Computed values

RPBE on rescaled r2SCAN geometries predicts that P at an interstitial site in cubic Ta (Im3̄m) (p(PH₃) = p(H₂) = 1 bar, assuming no compound formation) (remark: not checked against measurements; beyond the dilute limit, so only a formal value) has a log₁₀ c_eq (dissolved P atoms per host atom, T = 800 °C) of -0.9. RPBE on rescaled r2SCAN geometries gives P at an interstitial site in orthorhombic RhSi (Pnma) (P pushes one Si aside and takes its lattice position, P2 atmosphere at 1 bar, barring compound formation) (remark: not checked against measurements; the lowest interstitial has a host atom off its site, which may take a high barrier to reach; in the undisturbed crystal it would dissolve less, bind to vacancies more strongly and perhaps move faster) a log₁₀ c_eq (dissolved P atoms per host atom, T = 100 °C) of -30.2, a log₁₀ c_eq (dissolved P atoms per host atom, T = 400 °C) of -18.7 and a log₁₀ c_eq (dissolved P atoms per host atom, T = 800 °C) of -13.3. RPBE on rescaled r2SCAN geometries predicts that P at an interstitial site in hexagonal AlTi₂C (P6₃/mmc) (p(PH₃) = p(H₂) = 1 bar, assuming no compound formation) (remark: not checked against measurements; beyond the dilute limit, so only a formal value) has a log₁₀ c_eq (dissolved P atoms per host atom, T = 100 °C) of 2.6, a log₁₀ c_eq (dissolved P atoms per host atom, T = 400 °C) of 1.7 and a log₁₀ c_eq (dissolved P atoms per host atom, T = 800 °C) of 1.5.